First-principles data

r²SCAN predicts that Pt3W2ReHf6 (Cmmm) has a bulk modulus of 196 GPa.

r²SCAN predicts that Ti2V3Ir (R-3m) has a bulk modulus of 198 GPa.

MACE-MPA-0 (machine-learned potential) gives PtPd3Si4 (Pm) a bulk modulus of 154 GPa.

GGA-PBEsol predicts that Al3Ga3B2P8 (R3m) has a bulk modulus of 96 GPa.